K2InPuO6 (Fm-3m) / r²SCAN+U / distance to the convex hull 34 meV per atom / crystallographic density Dx 6.16 g/cm3
intermetallic Mg6Pd2In (Immm) / DFT-r2SCAN / n(Pd 4d) per atom summed over filled states 9.7 / band center ε_4d − EF of occupied Pd states -3.41 eV / n(In 5s) per atom summed over filled states 1.6 / band center ε_5s − EF of occupied In states -5.96 eV / n(In 5p) per atom summed over filled states 3.6 / band center ε_5p − EF of occupied In states -2.61 eV